HSE06 hybrid DFT run on Nb3Mo3AgAl (space group R3) finished: density of states within about 0.4 eV of the Fermi level = 0.810 states/eV per atom
vdW-DF-cx run on Ti3S4Se2 (space group P3m1), Te at the Se position (TeSe) (site 2 of 2), 1 out of 8 finished: density of states within about 0.4 eV of the Fermi level = 0.309 states/eV per atom
r2SCAN+SOC run on Ga3Al3N4As2 (space group P3m1), Sn at the Al position (SnAl) (next to 3 N), 1 out of 9 finished: density of states within about 0.4 eV of the Fermi level = 0.082 states/eV per atom
HSE06 hybrid DFT run on ZrRhNiIn (space group F-43m), Ga at the In position (GaIn), 1 out of 8 finished: density of states within about 0.4 eV of the Fermi level = 0.592 states/eV per atom
DFT-LDA run on Pd2Hf3Si4 (space group C2/m) finished: density of states within about 0.4 eV of the Fermi level = 0.377 states/eV per atom
r2SCAN meta-GGA run on La2InGe2 (space group P4/mbm), Zr substituting for La, 25% Zr finished: density of states within about 0.4 eV of the Fermi level = 0.405 states/eV per atom
WC run on permingeatite (Cu3SbSe4) finished: density of states within about 0.4 eV of the Fermi level = 0.403 states/eV per atom
r2SCAN meta-GGA run on Cu3SbS4 (space group Pmn21), Ru substituting for Sb, 1 in 4 finished: density of states within about 0.4 eV of the Fermi level = 0.287 states/eV per atom